Computed values

| Formula | Symmetry | Case | Functional | c44 [GPa] | Poisson's ratio (Hill) | Isotropic aggregate V_P [km s⁻¹] | Polycrystalline transverse sound velocity [km s⁻¹] | Debye temperature from elastic constants [K] |
|---|---|---|---|---|---|---|---|---|
| Ag1 Ga1 La2 | Fm-3m, #225 | in the La2AgSi lattice | r2SCAN meta-GGA | 27.55 | 0.357 | 3.514 | 1.656 | 185.7 |
| ordered HgS0.5Se0.5 | I41/amd, #141 | - | MACE-MPA-0 (machine-learned potential) | 20.24 | 0.356 | 3.065 | 1.448 | 169.9 |
| Co1 Ir1 Ni5 | I4mm, #107 | - | PET-OMat-S (machine-learned potential) | 140.2 | 0.297 | 5.526 | 2.968 | 437.6 |
| Cu2 Pb1 Sb2 Sr1 | P-3m1, #164 | - | PET-MAD-S 1.6 (machine-learned potential) | 29.88 | 0.249 | 3.566 | 2.062 | 231.9 |